Simulation summary

| Crystal | Case | Functional | Remark | Result |
|---|---|---|---|---|
| the reaction HCl* → Cl* + H* on Mo(110) precovered with 5.3 C per nm² | 1.12 nm² cell | optB88-vdW//rev-vdW-DF2 | the same calculation in rev-vdW-DF2 missed its lab check on clean surfaces' barriers; an adsorbed state may be short-lived; the layer has a lower arrangement that the search missed; the saddle is mainly another motion than the bond's breaking | activation barrier from the adsorbed reactant 0.04 eV |
| the reaction CH3OH* → CH3* + OH* on Ru(10-15) | - | rev-vdW-DF2 | this method missed its lab check; a lower path, on which other bonds change too, may exist | activation barrier from the adsorbed reactant 1.18 eV; energy of the transition state relative to the gas-phase reactant 0.16 eV |